| Formula | System | Method | Remark | Result |
|---|---|---|---|---|
| O vacancy close to the interface between SiO₂ and 4H-SiC(11̄00) | interface 2, depth 1.2 Å into a-SiO₂, 2 silicon neighbors | HSE06 | one site in one model; a metastable level; this method missed its lab check | transition level above valence band of amorphous SiO2 (+1/0) 2.53 eV; transition level below conduction band of amorphous SiO2 (+1/0) 4.94 eV |
| an O vacancy near the interface of SiO2 on GaN(1-100) | 0.7 Å into the amorphous SiO2 from interface 2, at a site bonded to 1 Ga + 1 Si | HSE06 | one site in one model; a metastable level; not converged with the cell's size; this method missed its lab check | transition level above valence band of amorphous SiO2 (+1/0) 2.30 eV; transition level below conduction band of amorphous SiO2 (+1/0) 5.17 eV |
| oxygen vacancy near the a-SiO₂/a-InGaZnO₄ interface (model 2) | interface 1, depth 0.4 Å into a-SiO₂, CN(In) = 2, CN(Si) = 1 | HSE06 | one site in one model; a metastable level; includes a wider rearrangement of the stack; this method missed its lab check | transition level above valence band of amorphous SiO2 (+1/0) 2.83 eV; transition level below conduction band of amorphous SiO2 (+1/0) 4.64 eV |
| interstitial H near the interface of amorphous Al2O3 on amorphous SiO2 | 2.1 Å into the amorphous Al2O3 from interface 1, bonded to 1 O at charge +1, bonded to 2 Al at charge -1 | HSE06 | one site in one model; a metastable level; its depth differs with its charge; this method missed its lab check | transition level above valence band of amorphous SiO2 (0/-1) 2.43 eV; transition level below conduction band of amorphous SiO2 (0/-1) 5.04 eV |
| an O vacancy near the interface of amorphous HfO2 on amorphous SiO2 | 3.1 Å into the amorphous SiO2 from interface 1, at a site bonded to 2 Si | HSE06 | one site in one model; this method missed its lab check | transition level above valence band of amorphous SiO2 (0/-1) 5.79 eV; transition level below conduction band of amorphous SiO2 (0/-1) 1.68 eV; transition level above valence band of amorphous HfO2 (-1/-2) 5.50 eV; transition level below conduction band of amorphous HfO2 (-1/-2) 0.05 eV; transition level above valence band of amorphous SiO2 (-1/-2) 6.30 eV; transition level below conduction band of amorphous SiO2 (-1/-2) 1.17 eV |